r2SCAN gives NiAuZn6 (C2/m) an average Ni Bader charge of -0.25 e, an average Au Bader charge of -0.79 e and an average Zn Bader charge of 0.17 e.
r2SCAN predicts that LaAuSi (P-6m2) has a Si 3p electron count per atom (filled states) of 3.2 and a centre of gravity of the occupied Si 3p states with respect to the Fermi energy of -2.41 eV.